{"compound": "LiBa2ReN4", "space_group": "P2_1/m", "system": "interstitial Re", "method": "r²SCAN with HSE06 band edges", "transition level above valence band (+1/0) [eV]": 1.96, "transition level below conduction band (+1/0) [eV]": 0.86}